Simulation summary

With r2SCAN+rVV10, we obtain for the ligand transfer F* + B(CH3)3 → CH3* + BF(CH3)2, which hands CH3 to a top Hf atom (originally bonded to 5 F and 3 O) on fluorinated (-111)-oriented slab of monoclinic HfO2 with 18.3 × 10¹⁴ fluorine atoms per cm² (1.31 nm² cell) (remark: the starting site has a lower form; the surface is metastable, as it has a lower form) a r(C-Hf) at the TS, bond formed of 2.34 Å, a r(B-F) at the TS, bond formed of 1.46 Å, a B-C separation at the saddle point (bond broken in the reaction) of 2.24 Å, a F-Hf separation at the saddle point (bond broken in the reaction) of 2.13 Å and a lower bound on the barrier's imaginary frequency along the reaction coordinate at the transition state of 167 cm-1.